Compound, Case, Functional, Remark, Result
gaseous HfCp2Br2, name: dibromobis(cyclopentadienyl)hafnium, ωB97M-V//ωB97X-D3(BJ), -, "energy change on structural relaxation of the cation after vertical ionization -0.19 eV; ΔE_relax (anion, neutral geometry → anion geometry) -0.34 eV"
gaseous Ru(OH), name: hydroxoruthenium, ωB97M-V//ωB97X-D3(BJ), -, energy change on structural relaxation of the cation after vertical ionization -0.10 eV
gaseous As(SiH3)3, name: tris(silyl)arsine, ωB97M-V//ωB97X-D3(BJ), -, energy change on structural relaxation of the cation after vertical ionization -1.14 eV
gaseous RhS2, name: rhodium disulfide, ωB97M-V//ωB97X-D3(BJ), "a ground state's spin is unsure; a species has a lower, rearranged form; spin-contaminated; lacks the spin-orbit correction", "energy change on relaxation and rearrangement of the cation after vertical ionization -2.22 eV; ΔE_relax (anion, neutral geometry → anion geometry) -0.26 eV"
gaseous IrCl(PF3), name: chloro(trifluorophosphine)iridium, ωB97M-V//ωB97X-D3(BJ), "not a one-electron transition, so may not be a spectrum's first strong band", energy change on structural relaxation of the cation after vertical ionization -1.20 eV
gaseous CF3NF2, name: pentafluoromethylamine, ωB97M-V//ωB97X-D3(BJ), -, energy change on structural relaxation of the cation after vertical ionization -1.26 eV
gaseous PbS, name: lead monosulfide, ωB97M-V//ωB97X-D3(BJ), -, "energy change on structural relaxation of the cation after vertical ionization -0.28 eV; ΔE_relax (anion, neutral geometry → anion geometry) -0.12 eV"
gaseous MgH, name: magnesium monohydride, ωB97M-V//ωB97X-D3(BJ), -, "energy change on structural relaxation of the cation after vertical ionization -0.04 eV; ΔE_relax (anion, neutral geometry → anion geometry) -0.06 eV"
gaseous WSF2, name: difluorosulfidotungsten, ωB97M-V//ωB97X-D3(BJ), -, "energy change on structural relaxation of the cation after vertical ionization -0.09 eV; ΔE_relax (anion, neutral geometry → anion geometry) -0.39 eV"
gaseous TaCl(OMe), name: chloro(methoxo)tantalum, ωB97M-V//ωB97X-D3(BJ), a ground state's spin is unsure; spin-contaminated, "energy change on structural relaxation of the cation after vertical ionization -0.33 eV; ΔE_relax (anion, neutral geometry → anion geometry) -0.06 eV"
gaseous BF3(PMe3), name: trifluoro(trimethylphosphine)boron, ωB97M-V//ωB97X-D3(BJ), -, energy change of the cation on relaxation from the neutral geometry (cation consists of weakly bound fragments) -1.85 eV
gaseous AsMe2(SMe), name: (methanethiolato)dimethylarsine, ωB97M-V//ωB97X-D3(BJ), -, energy change on structural relaxation of the cation after vertical ionization -0.52 eV
gaseous Ta(OH)3, name: trihydroxotantalum, ωB97M-V//ωB97X-D3(BJ), -, energy change on structural relaxation of the cation after vertical ionization -0.15 eV
gaseous CF2=C=CF2, name: tetrafluoroallene, ωB97M-V//ωB97X-D3(BJ), -, energy change on structural relaxation of the cation after vertical ionization -0.85 eV
gaseous MnOBr2, name: dibromooxomanganese, ωB97M-V//ωB97X-D3(BJ), spin-contaminated, "energy change on relaxation and rearrangement of the cation after vertical ionization -1.00 eV; ΔE_relax (anion, neutral geometry → anion geometry) -0.55 eV"
gaseous [ZnBr2]2, name: zinc dibromide dimer, ωB97M-V//ωB97X-D3(BJ), -, "energy change on structural relaxation of the cation after vertical ionization -0.23 eV; anion relaxation energy, E(rearranged minimum) − E(neutral geometry) -1.35 eV"